Crystal	Functional	Remark	Result
single Mo adatom on In-substituted Cu(100) (In in 1/4 of the top layer)	transition-state theory on PBEsol with r2SCAN+rVV10's prefactor	not checked against measurements; the adatom is metastable, as it's lower once it enters or rearranges the surface; the adatom is partly embedded, or the surface buckles under it; functionals disagree on its spin; the added element's arrangement is assumed	per-path rate constant for hopping in the lowest-barrier direction at 25 °C 7300 s⁻¹; per-path rate constant for hopping in the lowest-barrier direction at 100 °C 370000 s⁻¹; per-path rate constant for hopping in the lowest-barrier direction at 250 °C 3.2e+07 s⁻¹; per-path rate constant for hopping in the lowest-barrier direction at 400 °C 3.8e+08 s⁻¹
single Ru adatom on a pseudomorphic Pd monolayer on Ru(0001)	transition-state theory on r2SCAN+rVV10	not checked against measurements; the added element's arrangement is assumed	per-path rate constant for hopping in the lowest-barrier direction at 25 °C 3.3e+10 s⁻¹; per-path rate constant for hopping in the lowest-barrier direction at 100 °C 7.5e+10 s⁻¹